r2SCAN+rVV10 predicts that Fm-3m Cu(111) on P63/m Si3N4(0001) has a shortest distance across the interface of 2.00 angstrom and an interface dipole (ID) of -0.362 eV.
r2SCAN+rVV10 gives Fm-3m Ca(110) on P213 OsSi(110) a shortest distance across the interface of 2.81 angstrom and an interface dipole (ID) of -2.46 eV.
r2SCAN+rVV10 predicts that cubic NiAl(110) on top of cubic ZnS(110) has a shortest distance across the interface of 2.27 angstrom and an interface dipole (ID) of 0.241 eV.
r2SCAN+rVV10 predicts that fcc Au(111) on top of tetragonal SnO2(110), lattice match 4 has a shortest distance across the interface of 2.16 angstrom and an interface dipole (ID) of -0.894 eV.
r2SCAN+rVV10 gives tetragonal TiAl3(101) on top of orthorhombic K2PtS2(011) a shortest distance across the interface of 2.39 angstrom and an interface dipole (ID) of 2.76 eV.
r2SCAN+rVV10 predicts that Fm-3m TaN(100) on R-3m RbLuS2(10-14) has a shortest distance across the interface of 2.30 angstrom and an interface dipole (ID) of 0.939 eV.
r2SCAN+rVV10 gives cubic RhSi(110) on top of hexagonal CdS(11-20) a shortest distance across the interface of 2.15 angstrom and an interface dipole (ID) of 0.443 eV.
r2SCAN+rVV10 predicts that bcc Na(100) on top of tetragonal Ba2ZrO4(001) has a shortest distance across the interface of 2.32 angstrom and an interface dipole (ID) of 1.65 eV.